| formula | symmetry | functional | remark | E_form [eV atom⁻¹] | experiment |
|---|---|---|---|---|---|
| PtSTe | P-6m2 | optB88-vdW | - | -0.01 | - |
| K2AgNbS4 | Fddd | r2SCAN meta-GGA | - | -1.19 | - |
| Ni4SiV3 | Pm | DFT (PBEsol) | - | -0.26 | - |
| half-Heusler NbFeBi | F-43m | PET-OMat-S (machine-learned potential) | - | 0.08 | - |
| CdHgS2 (cadmium mercury sulfide) | #115 | DFT-LDA | - | -0.45 | - |
| WTaCAl | #160 | MACE-MPA-0 (machine-learned potential) | - | -0.23 | - |
| SnMgSe2 (tin magnesium selenide) | #99 | rev-vdW-DF2 | - | -0.60 | - |
| LaGaAl2Sb4 | Cm | DFT (PBE) | - | -0.26 | - |
| tetragonal tungsten(VI) oxide | #129 | DFT-LDA | doubtful: it includes the strain energy of another functional's geometry | -2.49 | WO3 (P21/c): formation enthalpy -200.84 kcal/mol, or -2.1773 eV/atom (298 K, yellow form) |
| CdHgZnS3 | P3m1 | DFT (PBE) | - | -0.49 | - |
| BaAl2HfO6 (barium aluminum hafnium oxide) | #11 | MACE-MPA-0 (machine-learned potential) | - | -3.03 | - |
| Li2C3 (lithium carbide) | #12 | PBE+D3(BJ) | - | 0.23 | - |